{"formula": "Hf5 N6 Ta1", "sg": "C2/m, No. 12", "xc": "r²SCAN", "ε″ (interband, 0.5 eV)": 127, "ε″ (interband, 0.75 eV)": 126, "ε″ (interband, 1 eV)": 44, "ε″ (interband, 1.25 eV)": 20, "ε″ (interband, 1.5 eV)": 11, "ε″ (interband, 2 eV)": 4.3}
{"formula": "Mg7 Si6 Y4", "sg": "C2/m, No. 12", "xc": "r²SCAN", "ε″ (interband, 3 eV)": 17, "ε″ (interband, 5 eV)": 7.6}
{"formula": "Hf1 Rh3 Sc2", "sg": "P4/mmm, No. 123", "xc": "r²SCAN", "ε″ (interband, 0.5 eV)": 58, "ε″ (interband, 0.75 eV)": 27, "ε″ (interband, 1 eV)": 16, "ε″ (interband, 1.25 eV)": 16, "ε″ (interband, 1.5 eV)": 15, "ε″ (interband, 2 eV)": 9.5}
{"formula": "Sc1 Te2", "sg": "Immm, No. 71", "xc": "r2SCAN+rVV10", "ε″ (interband, 3 eV)": 18, "ε″ (interband, 5 eV)": 6.3}